Calculated properties

amorphous SiO2 surface bearing 4.1 OH groups per nm², reaction [CHO2]* + Ru(EtCp)2 → EtCp* + [CHO2]Ru(EtCp) (Ru(EtCp)2 = bis(ethylcyclopentadienyl)ruthenium) at a full inhibitor layer of HCOOH (bound by HCOOH + OH* → CHO2* + H2O; 4.1 per nm²), surface cell area 1.45 nm², p = 10 Pa
functional: transition-state theory on rev-vdW-DF2//r2SCAN+rVV10
remark: not checked against measurements; from a constrained structure, not a true saddle; one patch of a glass that a learned potential made; the slab has a lower form; with estimated vibrations
Arrhenius activation energy of the surface reaction starting from the adsorbed state at 250 °C: 3.31 eV
log10 of the forward rate constant from the adsorbed state (s⁻¹) at 250 °C: -20.8
base-10 logarithm of the reverse rate coefficient in s⁻¹ at 250 °C: 1.7
log10 of the reaction probability per surface collision at 250 °C: -33.2